Simulation summary

SrAgZn2Ge [#44]; r2SCAN (remark: metallic, and in good metals electrons carry most of the heat); bulk over shear modulus: 2.03; longitudinal sound speed: 4.06 km/s; transverse sound speed: 2.21 km/s; mean sound speed: 2.47 km/s; Debye temperature: 268 K; minimum lattice thermal conductivity: 0.63 W/(m K)